Computed values

Calculations on Li2HgSnTe4 (space group Pmn21) with HSE06 with spin-orbit coupling yield a HSE06 spin-splitting energy ΔE at the CBM of 18 meV, a linear spin-splitting coefficient at the conduction band minimum (HSE06) of 0.76 eV Å, a HSE06 Rashba fraction of the CBM spin texture of 96 %, a uniaxial spin fraction at the CB edge (HSE06) of 71 %, an overall proportion of CBM spin polarization along one axis from HSE06 of 71 % and a ΔE_valley (VBM, HSE06) of 0.000 meV.